[r²SCAN+rVV10 with HSE06 band edges] β-NaN3(01-12)/tetragonal HfO2(001) heterojunction: valence offset (film less substrate) = 0.89 eV, conduction offset (film less substrate) = -0.18 eV